{"formula": "arsenopyrite-type RuSbTe", "sg": "P2₁/c", "xc": "HSE06", "calculated smallest direct band-gap energy Eg,dir [eV]": 1.27, "calculated band gap with SOC [eV]": 1.06, "experiment": "band gap 0.5 eV"}
{"formula": "Na2ZrTeO6", "sg": "R-3", "xc": "HSE06", "calculated smallest direct band-gap energy Eg,dir [eV]": 4.83, "volumetric mass density [g cm⁻³]": 5.01, "decomposition energy ΔEd (compound minus competing phases) [meV/atom]": -19}
{"formula": "double perovskite Sr₂GdRuO₆", "xc": "HSE06", "calculated smallest direct band-gap energy Eg,dir [eV]": 2.36}
{"formula": "ordered ZnTe₀.₈S₀.₂", "sg": "P3m1", "xc": "HSE06", "calculated smallest direct band-gap energy Eg,dir [eV]": 1.29}
{"formula": "Al2BiP", "sg": "I-42d", "xc": "HSE06", "calculated smallest direct band-gap energy Eg,dir [eV]": 1.45}
{"formula": "InAsTe₃", "sg": "R3m", "xc": "HSE06", "calculated smallest direct band-gap energy Eg,dir [eV]": 0.82, "calculated band gap with SOC [eV]": 0.00}
{"formula": "InSb₃Se₆", "sg": "P2₁/m", "xc": "HSE06", "calculated smallest direct band-gap energy Eg,dir [eV]": 0.75}
{"formula": "OsGe", "sg": "P213", "xc": "HSE06", "calculated smallest direct band-gap energy Eg,dir [eV]": 0.99}
{"formula": "lithium niobite (LiNbO₂)", "xc": "HSE06", "calculated smallest direct band-gap energy Eg,dir [eV]": 2.41, "calculated band gap with SOC [eV]": 2.34}
{"formula": "MoTeSe", "sg": "P-3m1", "xc": "HSE06", "calculated smallest direct band-gap energy Eg,dir [eV]": 1.63}
{"formula": "KLiBeH4", "sg": "Pnma", "xc": "HSE06", "calculated smallest direct band-gap energy Eg,dir [eV]": 5.60}
{"formula": "CsNbB₂O₆", "sg": "Pmn2₁", "xc": "HSE06", "calculated smallest direct band-gap energy Eg,dir [eV]": 5.33, "volumetric mass density [g cm⁻³]": 3.83, "decomposition energy ΔEd (compound minus competing phases) [meV/atom]": -15}
{"formula": "Li2SbSe3", "sg": "P-1", "xc": "HSE06", "calculated smallest direct band-gap energy Eg,dir [eV]": 2.01, "calculated band gap with SOC [eV]": 1.94}
{"formula": "In2GeTe", "sg": "I-42d", "xc": "HSE06", "calculated smallest direct band-gap energy Eg,dir [eV]": 0.40}
{"formula": "CoSb₂O₃Br₂", "sg": "P-1", "xc": "r²SCAN+U+rVV10", "calculated smallest direct band-gap energy Eg,dir [eV]": 2.92}
{"formula": "Ca₂LaTaO₆", "sg": "P2₁", "xc": "HSE06", "calculated smallest direct band-gap energy Eg,dir [eV]": 6.06, "calculated band gap with SOC [eV]": 5.89}